ZnWO4, thin (001)-oriented layer, ~8 Å thick ({101} of the parent tetragonal lattice), outermost O replaced by Se by GAM => IP 5.56 eV
hexagonal SnAt2 (P6_3mc, #186) by TASK => hole eff. mass (directional harmonic avg.) 0.516 m_0
rhombohedral La2CoCuO6 (R-3, #148), neutral Co_Cu, 40 atoms/cell by PBEsol => DOS within ~0.4 eV of EF 0.574 states/eV per atom, near-EF spin polarization -70.01 %
Na2LiRhH6 (Fm-3m), Mg substituting for Li, 1 in 4 by PBEsol (remark: doubtful) => substitution energy E_sub 1.20 eV
orthorhombic La3AlO (Cmcm, #63), Zr_La (15-fold site), 1 in every 18 substituted by r2SCAN => substitution energy E_sub 0.43 eV
Ca3Al3Si2TaO14 (P321), Cd substituting for Al, 1 in 9 by BEEF-vdW (remark: doubtful: the cell isn't fully relaxed) => calculated maximum bandgap in the neighbourhood of the Fermi energy 4.351 eV, calculated energy separation between the highest filled and lowest empty states 0.054 eV
SrPdP (P-6m2) by SevenNet-0 (machine-learned potential) => c44 15.36 GPa, ν_VRH 0.376, polycrystalline longitudinal sound velocity 4.212 km/s, shear sound speed (polycrystalline) 1.877 km/s, Debye temperature from elastic wave velocities 224.1 K
hexagonal YNi2Ge (P6_3/mmc, #194) by MACE-MPA-0 (machine-learned potential) => bulk modulus 100 GPa
orthorhombic TaNb2Mo2Si10 (Fmmm, #69), (010) slab, t_film = 8.0 Å by r2SCAN => surface energy per unit area 2.00 J m-2
rhombohedral Ba6RhPd2Au (R3, #146), Zn_Rh, 1 in every 4 substituted by PBEsol => substitution energy E_sub 0.27 eV
cubic Laves phase PuIr2, neutral Ir_Pu, supercell size: 24 atoms, chemical potential limit: Pu-rich by r2SCAN (remark: doubtful: it includes the strain energy of another functional's geometry) => E_f 3.87 eV
W3S7O2 (Cmmm) by r2SCAN (remark: doubtful: the cell and its end members may not have kept one structure) => mixing enthalpy with respect to P6/mmm WO3 and P6/mmm WS3 224.6 meV per atom
Rb2PdN2O4Cl2 (Cmce), (001) surface, 11.6 Å film by r2SCAN+SOC (remark: doubtful: it includes the strain energy of another functional's geometry) => surface energy per unit area 0.09 J m-2
tetragonal Cs2MoF5 (P4/mmm, #123), neutral Cs_i, 32 atoms/cell by PBEsol (remark: doubtful) => net spin magnetisation per cell 0.023 Bohr magnetons, largest on-site spin moment 2.158 Bohr magnetons
Hf3S4Se2 (P31m), sheet, 4 layers by LDA => IP 6.14 eV
tetragonal BaYSe2F (P4/mmm, #123), neutral O_i, 30 atoms/cell by r2SCAN => displacement d_max of the most displaced host atom 0.708 Å
orthorhombic SnSeTe (Pnma, #62), (010) slab, t_film = 8.0 Å by WC (remark: doubtful: it includes the strain energy of another functional's geometry) => surface energy per unit area 0.28 J m-2
rhombohedral YSc2Pd4In (R-3m, #166) by AM05 => DOS within ~0.4 eV of EF 0.589 states/eV per atom
monoclinic Ti3V2N4 (C2/m, #12), (110) slab, t_film = 11.1 Å by HSE06 => DOS within ~0.2 eV of EF 0.193 states/eV per atom
hexagonal LuCuSi (P6_3/mmc, #194) by r2SCAN+SOC => DOS within ~0.2 eV of EF 0.338 states/eV per atom
monoclinic Ca2FeN2 (C2/m, #12) by PBEsol (remark: not the ground state) => V/N 14.7 Å3/atom
rhombohedral CoPdSi4 (R-3m, #166) by MACE-MPA-0 (machine-learned potential) => c44 58.65 GPa, ν_VRH 0.371, polycrystalline longitudinal sound velocity 6.654 km/s, shear sound speed (polycrystalline) 3.009 km/s, Debye temperature from elastic wave velocities 414.3 K
tetragonal MnPt4Ni4 (I4/mmm, #139) by r2SCAN+rVV10 => net magnetization 0.87 μB per atom
hexagonal NbPdSi (P-62m, #189) by PBEsol => bulk modulus 212 GPa